{"compound": "PrCo2B2C", "space_group": "I4/mmm", "method": "r2SCAN", "permittivity at 633 nm (ε1)": -1.4, "permittivity at 633 nm (ε2)": 24}
{"compound": "Sn5Sb4Se", "space_group": "I4/mmm", "method": "r²SCAN+rVV10", "permittivity at 633 nm (ε1)": -28, "permittivity at 633 nm (ε2)": 29}
{"compound": "Y2MgSnC", "space_group": "P4/mmm", "method": "r2SCAN", "permittivity at 633 nm (ε1)": 12, "permittivity at 633 nm (ε2)": 16}
{"compound": "SbTe3", "space_group": "Pmmm", "method": "r²SCAN+rVV10", "permittivity at 633 nm (ε1)": -33, "permittivity at 633 nm (ε2)": 12}
{"compound": "VNi8B2", "space_group": "C2/m", "method": "r2SCAN", "permittivity at 633 nm (ε1)": -8.2, "permittivity at 633 nm (ε2)": 32}
{"compound": "Ag2Br2F", "space_group": "Pnma", "method": "r2SCAN", "permittivity at 633 nm (ε1)": -0.18, "permittivity at 633 nm (ε2)": 1.4}
{"compound": "NiIn6", "space_group": "P4/mmm", "method": "r2SCAN", "permittivity at 633 nm (ε1)": -25, "permittivity at 633 nm (ε2)": 23}
{"compound": "Mn2Fe5Al", "space_group": "I4/mmm", "method": "r2SCAN", "permittivity at 633 nm (ε1)": -6.6, "permittivity at 633 nm (ε2)": 33}
{"compound": "HfPtCuZn", "space_group": "F-43m", "method": "r2SCAN", "permittivity at 633 nm (ε1)": -6.1, "permittivity at 633 nm (ε2)": 9.4}
{"compound": "Li2Pt2Zn3Al", "space_group": "P-4m2", "method": "r2SCAN", "permittivity at 633 nm (ε1)": -17, "permittivity at 633 nm (ε2)": 5.4}
{"compound": "La2Ag3ZnGa4", "space_group": "P-4m2", "method": "r2SCAN", "permittivity at 633 nm (ε1)": -5.5, "permittivity at 633 nm (ε2)": 17}
{"compound": "Ca2LaYSe4", "space_group": "P2/m", "method": "r²SCAN+rVV10", "permittivity at 633 nm (ε1)": 1.2, "permittivity at 633 nm (ε2)": 1.8}
{"compound": "Sc2ZrZn2", "space_group": "P4/mbm", "method": "r2SCAN", "permittivity at 633 nm (ε1)": -6.5, "permittivity at 633 nm (ε2)": 12}
{"compound": "LaNiAgGa2", "space_group": "P4/nmm", "method": "r2SCAN", "permittivity at 633 nm (ε1)": -8.3, "permittivity at 633 nm (ε2)": 15}
{"compound": "Mo2Ga2Al7", "space_group": "C2/m", "method": "r2SCAN", "permittivity at 633 nm (ε1)": 13, "permittivity at 633 nm (ε2)": 19}
{"compound": "La4CuIn", "space_group": "C2/c", "method": "r2SCAN", "permittivity at 633 nm (ε1)": -10, "permittivity at 633 nm (ε2)": 21}
{"compound": "Pd4Pt4Sn", "space_group": "I4/mmm", "method": "r2SCAN", "permittivity at 633 nm (ε1)": -14, "permittivity at 633 nm (ε2)": 21}
{"compound": "Nb14MoRu", "space_group": "Cmmm", "method": "r2SCAN", "permittivity at 633 nm (ε1)": -5.6, "permittivity at 633 nm (ε2)": 26}
{"compound": "Ni2CuGa", "space_group": "P4/mmm", "method": "r2SCAN", "permittivity at 633 nm (ε1)": -8.1, "permittivity at 633 nm (ε2)": 18}
{"compound": "Pt3Au2Ga8", "space_group": "Cmmm", "method": "r2SCAN", "permittivity at 633 nm (ε1)": -8.6, "permittivity at 633 nm (ε2)": 23}
{"compound": "La4Ni3Zn", "space_group": "Pmm2", "method": "r2SCAN", "permittivity at 633 nm (ε1)": -3.0, "permittivity at 633 nm (ε2)": 20}
{"compound": "YCuGa2", "space_group": "R-3m", "method": "r2SCAN", "permittivity at 633 nm (ε1)": -0.77, "permittivity at 633 nm (ε2)": 11}
{"compound": "Ca5Ag2Si2", "space_group": "Cmce", "method": "r2SCAN", "permittivity at 633 nm (ε1)": 1.6, "permittivity at 633 nm (ε2)": 12}
{"compound": "La4RuAu3", "space_group": "Pm", "method": "r2SCAN", "permittivity at 633 nm (ε1)": -2.9, "permittivity at 633 nm (ε2)": 17}